crystal; system; method; closest Ni-Si contact of the antisite atom [Å]; shortest Ni-Ni bond length at the antisite atom [Å]; q_Bader(Ni antisite) [e]; Voronoi atomic volume of the antisite Ni atom [Å^3]
Ni replacing Si at the Σ5 (310) symmetric tilt boundary about [001] in fluorite-structured NiSi2; preferred site, one antisite in every 0.92 nm²; DFT (r2SCAN); 2.23; 2.43; -0.25; 13.6